Compound & System & Theory & Remark & Minimum energy thermochemically required for the reaction at 0 K [eV] \\
\hline
gas-phase reaction e + LuO → O⁺ + Lu + 2e & - & r²SCAN-D4//ωB97X-D3(BJ) & not checked against measurements; includes a large, rough spin-orbit shift; an atom's spin-orbit lowering may be too small & 20.80 \\
reaction CuCl(C$_2$H$_4$)(g) + e⁻ → CuCl⁻(g) + C$_2$H$_4$⁺(g) + e⁻ & - & CCSD(T)//ωB97X-D3(BJ) & not checked against measurements & 10.94 \\
fragmentation of an isolated Re(OH)$_2$ molecule into Re(OH)⁻ and OH upon electron attachment & - & r²SCAN-D4//ωB97X-D3(BJ) & not checked against measurements; includes a large, rough spin-orbit shift; a ground state's spin is unsure & 3.90 \\
gas-phase reaction e + PH(CF$_3$) → CF$_3$⁺ + PH + 2e & - & CCSD(T)//ωB97X-D3(BJ) & not checked against measurements & 11.85 \\
the gas-phase dissociative ionization e⁻ + NbMe3 → NbMe2 + CH3⁺ + 2 e⁻ & - & ωB97M-V//ωB97X-D3(BJ) & not checked against measurements & 12.53 \\
reaction C$_2$H$_5$Cl(g) + e⁻ → CH$_2$Cl⁺(g) + CH$_3$⁻(g) + e⁻ & parent molecule: chloroethane & ωB97M-V//ωB97X-D3(BJ) & not checked against measurements & 12.40 \\
gas-phase dissociative ionization e⁻ + SiMeF3 → SiMeF2⁺ + F + 2 e⁻ & - & CCSD(T)//ωB97X-D3(BJ) & not checked against measurements & 14.77 \\
gas-phase dissociative electron attachment e⁻ + SiMe(NH2)3 → SiMe(NH2)2 + NH2⁻ & - & PBE0-D3(BJ)//ωB97X-D3(BJ) & not checked against measurements & 4.02 \\
the gas-phase dissociative electron attachment e⁻ + Si(tBu)F3 → Si(tBu)F2⁻ + F & - & PBE0-D3(BJ)//ωB97X-D3(BJ) & not checked against measurements & 5.14 \\
fragmentation of an isolated SiCl(NCO) molecule into SiCl⁻ and NCO upon electron attachment & - & CCSD(T)//ωB97X-D3(BJ) & not checked against measurements & 3.50 \\
gas-phase dissociative electron attachment e⁻ + Si(SiMe3)Cl2 → Si(SiMe3)Cl⁻ + Cl & - & ωB97M-V//ωB97X-D3(BJ) & not checked against measurements & 2.29 \\
gas-phase dissociative electron attachment e⁻ + SiCl2(NHMe2) → SiCl2⁻ + HNMe2 & - & B2GP-PLYP-D3(BJ)//ωB97X-D3(BJ) & not checked against measurements & 0.06 \\
gas-phase dissociative ionization e⁻ + IrCp(N2) → Ir(N2)⁺ + Cp + 2 e⁻ & - & PBE0-D3(BJ)//ωB97X-D3(BJ) & not checked against measurements & 11.83 \\
gas-phase reaction e + ReO → O⁺ + Re + 2e & - & CCSD(T)//ωB97X-D3(BJ) & not checked against measurements; some of this molecule's thresholds have a large triples correction; a ground state's spin is unsure; lacks the spin-orbit correction & 18.38 \\
gas-phase dissociative ionization e⁻ + AlCl2(Me-amd) → AlCl(Me-amd) + Cl⁺ + 2 e⁻ & Me-amd: N,N'-dimethylacetamidinato & ωB97M-V//ωB97X-D3(BJ) & not checked against measurements & 18.45 \\
gas-phase ion-pair formation e⁻ + Si(vinyl)Cl → SiCl⁺ + C2H3⁻ + e⁻ & - & r²SCAN-D4//ωB97X-D3(BJ) & not checked against measurements & 10.38 \\
the gas-phase ion-pair formation e⁻ + AlFCl2 → AlFCl⁺ + Cl⁻ + e⁻ & - & r²SCAN-D4//ωB97X-D3(BJ) & not checked against measurements & 9.66 \\
the gas-phase dissociative electron attachment e⁻ + HfS2 → HfS⁻ + S & - & r²SCAN-D4//ωB97X-D3(BJ) & not checked against measurements & 3.57 \\
reaction ZrH$_2$Cl(g) + e⁻ → ZrHCl⁻(g) + H(g) & - & B2GP-PLYP-D3(BJ)//ωB97X-D3(BJ) & not checked against measurements; a structure keeps a stray imaginary mode & 2.02 \\
gas-phase dissociative ionization e⁻ + TaCl4(NEtMe) → TaCl3(NEtMe)⁺ + Cl + 2 e⁻ & - & B2GP-PLYP-D3(BJ)//ωB97X-D3(BJ) & not checked against measurements & 10.10 \\
dissociative ionization of gaseous GeOF$_2$ into GeF$_2$ + O⁺ + 2 e⁻ by electron impact & - & ωB97M-V//ωB97X-D3(BJ) & not checked against measurements & 16.52 \\
the gas-phase dissociative electron attachment e⁻ + IrBr4 → IrBr3⁻ + Br & - & PBE0-D3(BJ)//ωB97X-D3(BJ) & not checked against measurements; a ground state's spin is unsure & -1.33 \\
I⁻ production by DEA to gas-phase RhI(CO)$_3$ with Rh(CO)$_3$ as the neutral fragment & - & PBE0-D3(BJ)//ωB97X-D3(BJ) & not checked against measurements & -0.24 \\
the gas-phase dissociative ionization e⁻ + OsOF → OsO⁺ + F + 2 e⁻ & - & B2GP-PLYP-D3(BJ)//ωB97X-D3(BJ) & not checked against measurements; a ground state's spin is unsure & 14.34 \\
reaction RuH(CO)$_3$(g) + e⁻ → RuH(CO)$_2$⁻(g) + CO⁺(g) + e⁻ & - & ωB97M-V//ωB97X-D3(BJ) & not checked against measurements; unsure, as CCSD(T) disagrees & 14.19 \\
the gas-phase dissociative ionization e⁻ + Mo(MeCp)2 → Mo(MeCp)⁺ + MeCp + 2 e⁻ & - & B2GP-PLYP-D3(BJ)//ωB97X-D3(BJ) & not checked against measurements & 11.19 \\
reaction IrOCl$_3$(g) + e⁻ → IrOCl$_2$⁺(g) + Cl⁻(g) + e⁻ & - & ωB97M-V//ωB97X-D3(BJ) & not checked against measurements & 8.23 \\
dissociative ionization of gaseous RuOF$_4$ into RuOF$_3$ + F⁺ + 2 e⁻ by electron impact & - & B2GP-PLYP-D3(BJ)//ωB97X-D3(BJ) & not checked against measurements & 20.49 \\
gas-phase ion-pair formation e⁻ + SiCl(NMe2) → Si(NMe2)⁺ + Cl⁻ + e⁻ & - & CCSD(T)//ωB97X-D3(BJ) & not checked against measurements & 7.35 \\
gas-phase dissociative electron attachment e⁻ + InMe2(CH2Ph) → InMe2⁻ + CH2Ph & - & r²SCAN-D4//ωB97X-D3(BJ) & not checked against measurements & 0.79 \\
gas-phase DEA channel SbCl$_3$(NH$_3$) + e⁻ → SbCl$_2$(NH$_3$)⁻ (as loosely bound fragments) + Cl & - & CCSD(T)//ωB97X-D3(BJ) & not checked against measurements; a ground state's spin is unsure & 1.57 \\
gas-phase DEA pathway from HfCl(NH$_2$)$_2$ to the fragment anion NH$_2$⁻ and its neutral counterpart HfCl(NH$_2$) & - & B2GP-PLYP-D3(BJ)//ωB97X-D3(BJ) & not checked against measurements; the spin-orbit correction may lower a closed shell slightly too much & 3.79 \\